{"compound": "decomposition of surface-bound (CH3)3CNH2 to surface-bound CH3C(CH2)(CH3)NH2 and H on Ru(0001) with 7.9 coadsorbed CO per nm²", "system": "in-plane cell area 1.02 nm²", "method": "harmonic transition-state theory on r2SCAN+rVV10//rev-vdW-DF2", "remark": "the same calculation in rev-vdW-DF2 missed its lab check on clean surfaces' barriers; may be too fast, as any rise to the separated fragments isn't counted", "log10 of the forward rate constant in s⁻¹ (200 °C)": 6.6, "log10 of the forward rate constant in s⁻¹ (300 °C)": 7.7, "log10 of the forward rate constant in s⁻¹ (400 °C)": 8.4}
{"compound": "wurtzite aluminium nitride", "system": "Ge atom occupying an Al lattice site neighboring a native N interstitial, charge +1, spin 1/2, about Cs symmetry, nucleus: Ge with 4 N at 1.83 to 1.86 Å, part of the defect, 1.83 Å from the atom with the most spin", "method": "PBEsol on HSE06 geometries", "remark": "the isotropic part lacks core polarization", "isotropic ⁷³Ge hyperfine coupling a [MHz]": 11.3, "axial ⁷³Ge hyperfine coupling b (A∥ = a + 2b) [MHz]": 0.39}
{"compound": "interstitial H near the interfaces of the Si(001)/SiO2/ZrO2 stack", "system": "1.4 Å into the amorphous ZrO2 from interface 3, the second interface of SiO2 with ZrO2, bonded to 1 O at charge +1, bonded to 2 Zr at charge -1, Fermi level at the VBM of Si, against H2 molecules", "method": "HISS", "remark": "one site in one model; not converged with the cell's size; not checked against measurements", "formation energy (charge -1) [eV]": 0.74}
{"compound": "H-covered Ge(111) with one adatom bound to each topmost Ge", "system": "etch step (*Ge)SiH2Cl + HF(g) → *GeH + SiH2ClF(g) (HF breaking the last Si-Ge back bond), simulation cell of 1.25 nm²", "method": "transition-state theory on HSE06-D3(BJ)//r2SCAN+rVV10", "remark": "r2SCAN+rVV10 missed its lab check on barriers", "log10 of the rate of crossing the barrier in s⁻¹ (from the gas at 1 Torr, per free site, 25 °C)": -20.4, "log10 of the rate of crossing the barrier in s⁻¹ (from the gas at 1 Torr, per free site, 250 °C)": -10.5, "log10 of the rate of crossing the barrier in s⁻¹ (from the gas at 1 Torr, per free site, 600 °C)": -5.1, "log10 of the rate constant of crossing the barrier in s⁻¹ (from the adsorbed state, 25 °C)": -14.4, "log10 of the rate constant of crossing the barrier in s⁻¹ (from the adsorbed state, 250 °C)": -3.3}
{"compound": "interstitial O near the interface of SiO2 on Si0.75Ge0.25(001) strained to Si", "system": "0.1 Å into the Si0.75Ge0.25 from interface 1, bonded to 2 Si at charge 0, bonded to 2 Si at charge -2", "method": "HSE06", "remark": "one site in one model; its rebonding leaves an atom further out short of a bond; this method missed its lab check", "effective correlation energy U (charge -1) [eV]": -2.70}
{"compound": "gas-phase proton-transfer ligand exchange between WOF4 and CH3C(O)OH forming WO(CH3C(O)O)F3 + HF", "method": "collision-limit rate theory on CCSD(T)//ωB97X-D3(BJ)", "remark": "the same calculation in ωB97M-V missed its lab check on rates; no saddle was found, and the real rate may be far lower; a second search found a slower path, over a saddle", "log10 of an upper bound on the rate constant in cm³ molecule⁻¹ s⁻¹ (100 °C, high-pressure limit)": -9.8, "log10 of an upper bound on the rate constant in cm³ molecule⁻¹ s⁻¹ (200 °C, high-pressure limit)": -9.9, "log10 of an upper bound on the rate constant in cm³ molecule⁻¹ s⁻¹ (300 °C, high-pressure limit)": -9.9, "log10 of an upper bound on the rate constant in cm³ molecule⁻¹ s⁻¹ (400 °C, high-pressure limit)": -10.0}
{"compound": "a free-standing (101) film of 6 cation layers cut from rutile (P42/mnm) GeO2", "system": "2×1 cell, with 2 × (O replaced by NH) on each face per 46 Å² cell", "method": "one-shot HSE06 on r2SCAN+rVV10 orbitals and geometries", "remark": "not checked against measurements", "surface energy (mean of both faces, relative to the crystal and free NH3 and H2O at 0 K) [J/m²]": 1.31, "energy relative to the bulk rutile (P42/mnm) phase and free NH3 and H2O at 0 K [meV per cation]": 316.3, "energy change from the bare film (per O replaced by NH, taking up NH3 and giving off H2O, negative if favorable) [eV]": -0.418}
{"compound": "amorphous In-Zn oxide (In:Zn = 2:1)", "system": "In atom (bonded to 5 O; 3.17 Å from the defect) at interstitial H (charge +1; as a hydroxyl; nearest metals Zn at 2.4 Å, In at 2.8 Å, In at 2.8 Å, In at 2.9 Å and In at 3.2 Å)", "method": "LAK on r2SCAN geometries", "remark": "such values missed their lab check, which had only other elements; a learned potential made the glass; the sign means little, as η is near 1", "quadrupole coupling C_Q of ¹¹⁵In [MHz]": -200}
{"compound": "zinc blende cadmium(II) telluride", "space_group": "F-43m, #216", "system": "Ag atom occupying a Cd lattice site neighboring a H interstitial, charge 0, C3v symmetry, local vibrational mode: the highest of 2, mainly a stretch of Te-H", "method": "r2SCAN", "harmonic wavenumber [cm-1]": 1746, "harmonic wavenumber (64-site cell, one k-point) [cm-1]": 1754, "harmonic wavenumber (D in place of the defect's H) [cm-1]": 1240}
{"compound": "O-deficient orthorhombic Pca2_1 ZrO2 with uncompensated vacancies on 3.12% of the O sites", "system": "(111) film, 0% biaxial strain, Zr32O62 supercell, uniform polarization reversal via the tetragonal phase", "method": "r2SCAN+rVV10", "volume per cation site (at the transition state) [Å³]": 33.84, "computed band gap (at the transition state) [eV]": 1.36}
{"compound": "Si(110), with one H on each top Si atom", "system": "reaction Si-H* + Si2Cl6 → Si-Si(SiCl3)Cl2* + HCl (ligand exchange on a hydrogen-ended surface; SiCl3 = trichlorosilyl), 1.25 nm² cell", "method": "transition-state theory on r2SCAN+rVV10", "remark": "not checked against measurements", "log10 of the rate constant of crossing the barrier in s⁻¹ (from the adsorbed state, 300 °C)": -9.1, "log10 of the rate constant of crossing the barrier in s⁻¹ (from the adsorbed state, 400 °C)": -5.9}
{"compound": "surface-bound CH2CHCCH on aluminum-terminated Ni2Al3(10-11)", "method": "optB88-vdW//rev-vdW-DF2", "remark": "the same calculation in rev-vdW-DF2 missed its lab check", "adsorption energy (negative if bound) [eV]": -3.65, "formation energy (against CH4(g) and H2(g)) [eV]": 3.15}
{"compound": "β-gallium sesquioxide", "system": "Cl atom occupying an O lattice site neighboring a Li atom occupying a Ga lattice site, charge +1, spin 1, on the Ga site with 4 O at a mean 1.84 Å and the O site with 3 Ga at a mean 1.91 Å, about Cs symmetry, nucleus: O with 3 Ga at 1.86 to 2.04 Å, 2.4 Å from the atom with the most spin, mean of 2 alike", "method": "PBEsol on HSE06 geometries", "isotropic ¹⁷O hyperfine coupling a [MHz]": -16.3, "axial ¹⁷O hyperfine coupling b (A∥ = a + 2b) [MHz]": -18.9, "quadrupole coupling eQVzz/h of ¹⁷O [MHz]": 1.47, "net spin on the atom (in its Voronoi cell) [electrons]": 0.234}
{"compound": "the reaction Co(Me-amd)2(g) + 4 HCOOH(g) → Co(s) + 4 HCN(g) + 8 CO(g) + 11 H2(g)", "system": "Me-amd: N,N'-dimethylacetamidinate", "method": "optB88-vdW//rev-vdW-DF2", "remark": "this method missed its lab check, putting depositions too far uphill", "electronic reaction energy [eV]": 15.45, "reaction free energy with each gas at 1 bar (200 °C) [eV]": 0.82, "reaction free energy with each gas at 1 bar (300 °C) [eV]": -1.62, "reaction free energy with each gas at 1 bar (400 °C) [eV]": -4.07}
{"compound": "amorphous In-Ga oxide (In:Ga = 1:5)", "system": "In atom (neighbours O at 2.06, 2.08, 2.15, 2.18 and 2.23 Å; nearest metal Ga at 3.06 Å; 2.29 Å from the defect) at an O vacancy (charge +2; the missing O was bonded to 1 In and 2 Ga; nearest metals Ga at 2.1 Å, In at 2.3 Å, Ga at 3.1 Å, Ga at 3.5 Å and In at 3.6 Å)", "method": "r2SCAN", "remark": "not checked against measurements; a learned potential made the glass; without the cell's charged background, about 0.2 eV higher per unit of positive charge; with the core hole its sign may differ", "initial-state In 1s binding-energy shift (relative to its element's mean in the defect-free film) [eV]": 0.65, "initial-state In 1s binding-energy shift (relative to the same atom without the defect) [eV]": 0.74}
{"compound": "α-cristobalite SiO2(101) with 4.9 single silanols per nm²", "system": "band of the Si-O stretch of OH bonded to Si (mixed with the bend of OH bonded to Si; motion of the slab's own bonds; the highest in wavenumber of 3 such; one mode per cell) at the reacting site after the step O-HfBr3* + H → O-HfBr2* + HBr (earlier: HfBr4 binds at O-H and loses Br as HBr), 1.6 nm² cell", "method": "PBEsol", "remark": "the product may have lower forms", "mean length of the stretching bonds [Å]": 1.628}